Simulation summary

compound, space group, system, theory, remark, substitution energy [eV]
Ca2NCl, R-3m, "Ge substituting for N, 1 in 7", DFT-PBEsol, -, 3.7
MnS (manganese sulfide), R-3m, "selenium at the sulfur position (Se_S), 1 out of 14", DFT (LDA), doubtful: it includes the strain energy of another functional's geometry, 0.7
Si4CGe3, P1, "boron at the carbon position (B_C), 1 out of 4", DFT-PBE, doubtful: it includes the strain energy of another functional's geometry, -0.9
ordered Mg0.5Zn0.5O, R-3m, "chlorine at the oxygen position (Cl_O), in-plane biaxial strain of +2.4%, (0001) orientation (pseudocubic {111}), 1-in-14 substitution", DFT-r2SCAN, doubtful: it includes the strain energy of another functional's geometry, 5.2
TaC (tantalum carbide), P63mc, "phosphorus at the tantalum position (P_Ta) (site 2 of 2), 1 out of 16", DFT-PBE, -, 1.0
K2PdCl4, P4/mmm, "Bi substituting for Pd, 1 in 4", DFT-PBEsol, -, -0.3
TaNbC2, R-3m, "V substituting for Ta, 1 in 7", SevenNet-l3i5 (machine-learned potential), -, 0.5
cubic La2O3, Ia-3, "Y substituting for La (site 2 of 2), 1 in 16", r²SCAN+D3(BJ), -, -0.3
InGaSe2, P3m1, "Zn substituting for Ga (site 1 of 2), 1 in 8", DFT (LDA), doubtful: it includes the strain energy of another functional's geometry, 0.4
TiMoS4, R3m, "arsenic at the sulfur position (As_S) (site 2 of 4), 1 out of 16", MACE-MPA-0 (machine-learned potential), doubtful: it includes the strain energy of another functional's geometry, 1.5
In2Ga2SSe3, P3m1, "Ge substituting for Ga (next to 1 Ga and 3 Se), 1 in 8", DFT (LDA), doubtful: it includes the strain energy of another functional's geometry, 1.5
PbGeO4, Cmmm, "Bi substituting for Pb, 1 in 4", PBE+D3, doubtful: it includes the strain energy of another functional's geometry, -0.2
TaW2ReSe8, Pmm2, "vanadium at the tungsten position (site 1 of 2), 1 out of 4", DFT-PBE, doubtful: it includes the strain energy of another functional's geometry, -0.6
tetragonal WSi2, I4/mmm, "Mo substituting for W, 1 in 9", DFT-PBE, -, -0.5
β-silicon nitride, P63/m, "gallium at the silicon position (Ga_Si), 1 out of 12", DFT-PBEsol, -, 3.6
Mg2CdO3, P-3m1, "nitrogen at the oxygen position (N_O) (next to 3 Cd and 3 Mg), 1 out of 12", DFT-PBE, -, 5.1